Simulation summary

According to HSE, Li2SrGeSe4 (I-42m, No. 121) (under an applied pressure of 1.5 GPa) has a calculated bandgap of 2.22 eV.
According to vdW-DF-cx, TaMn2S6 (C2/m, No. 12) (ferromagnetic (010) sheets with alternating magnetization) (remark: doubtful: it includes the strain energy of another functional's geometry) has an energy relative to the FM-initialized state of 130.4 meV per Mn atom.
At the SevenNet-0 (machine-learned potential) level, Ag7Au (C2/m) shows a volume per atom of 18.1 Å³ per atom.
According to DFT-LDA, Ti2Cl3Br3 (Amm2) (remark: doubtful: it includes the strain energy of another functional's geometry) has an E_f of -1.72 eV per atom.
At the rMS-RPBEl level, Ti2Fe3Al (P4/mmm) (+1% uniaxial strain along [001]) shows a volume per atom of 12.5 Å³ per atom.
According to PET-MAD-S 1.6 (machine-learned potential), In4AlP3Sb2 (Imm2, No. 44) (under an applied pressure of 2 GPa) has a volume per atom of 27.1 Å³ per atom.
At the r²SCAN level, RhTi4Al5 (P4/mmm) shows an E_f of -0.58 eV per atom.
According to DFT-LDA, Mn2PbAl (P4/mmm) (remark: doubtful: the cells may differ in a second way, such as a distortion that only some of them made, so their differences needn't come from the stated change) has a total magnetic moment per atom of 1.58 μB/atom.
According to HSE, Zn3InAlS6 (R3, No. 146) (cell parameters taken from Zn3InAlSe6) has a calculated bandgap of 2.65 eV.
At the MACE-MPA-0 (machine-learned potential) level, TiW2NbCo8 (P3m1, No. 156) (remark: without LO-TO splitting) shows a highest-frequency Γ mode without LO–TO splitting of 332 cm-1.
At the r²SCAN level, Al2Sn2O7 (C2/c, No. 15) (cell parameters taken from Al2Ge2O7) shows an average nearest-neighbor distance ⟨d_NN⟩ of 1.815 angstrom and a ⟨d⟩ from the Sn site to its 4 NNs of 1.944 angstrom.
According to r²SCAN, TlHF2 (P6_3/mmc, No. 194) has a volume per atom of 19.4 Å³ per atom.
According to r²SCAN+rVV10, Nb3Co4Ge2Si2 (Immm, No. 71) has a calculated bandgap of 0.00 eV.
At the HISS+SOC level, Sc4SiSe2S (Fmmm, No. 69) shows a density of states within about 0.4 eV of the Fermi energy of 0.297 states/eV per atom.
At the PET-OMat-S (machine-learned potential) level, TaWIrRh5 (Amm2) shows a Voigt–Reuss–Hill shear modulus of 136.9 GPa, a Young's modulus E in the Hill approximation of 352.1 GPa, a Poisson's ratio ν_H in the Hill approximation of 0.286, a polycrystalline longitudinal sound velocity of 5.473 km/s, a transverse sound velocity v_t of the polycrystalline aggregate of 2.998 km/s and a Debye characteristic temperature from elastic data of 407.2 K.
At the PET-OMAD-S+D3(BJ) (machine-learned potential) level, C14H12N2O4 (P-1, No. 2) (biaxially strained by +0.8% in the (001) plane) shows an elastic strain energy of 0.060 meV/atom and an average in-plane stress (tensile positive) of 0.095 GPa.
At the CAM-B3LYP level, stibnite-type bismuth(III) sulfide (biaxially strained by -1.5% in the (100) plane) shows a calculated minimum vertical band gap of 4.523 eV. Experiment gives Bi2S3 (Pnma) a smallest direct gap of 1.7 eV (electrodeposited film).
According to r²SCAN, SrCoNiP2 (C2, No. 5) has a volume per atom of 16.6 Å³ per atom.
At the r²SCAN+D3(BJ) level, TiSn3SSe7 (P3m1) (+1.5% biaxial strain in the (0001) plane) shows a volume per atom of 25.3 Å³ per atom.
At the MACE-MPA-0 (machine-learned potential) level, CaLa2MnO6 (R-3, No. 148) shows a volume per atom of 13.4 Å³ per atom.
According to GGA-PBEsol, NaCl-type tin monoselenide (biaxially strained by +2.25% in the (111) plane) has a length of lattice vector a of 5.990 angstrom, a volumetric mass density of 6.120 g/cm^3, an average nearest-neighbor distance ⟨d_NN⟩ of 2.995 angstrom, a shortest bond length from Se to its first coordination sphere of 2.995 angstrom, a largest Se–ligand distance in the first coordination shell of 2.995 angstrom and an ε_⊥ (normal to the (111) plane) of -2.439 %. Experimentally, unstrained SnSe (Pnma) has a density of 6.17 g/cm³ (273 K). Experimentally, unstrained SnSe (halite, Fm-3m) has a = 6.02 Å (298 K).
At the PET-OMAD-S (machine-learned potential) level, SrMgSn2Se4 (Cmmm, No. 65) shows a volume per atom of 25.6 Å³ per atom.
At the r²SCAN level, Cd2Hg2STe3 (P3m1) shows a C44 of 10.96 GPa, a Poisson's ratio ν_H in the Hill approximation of 0.366, a polycrystalline longitudinal sound velocity of 2.999 km/s, a transverse sound velocity v_t of the polycrystalline aggregate of 1.377 km/s and a Debye characteristic temperature from elastic data of 144.1 K.
According to GGA-PBEsol, Y3Hg2Al7 (R-3m, No. 166) has a density of states within about 0.4 eV of the Fermi energy of 0.356 states/eV per atom.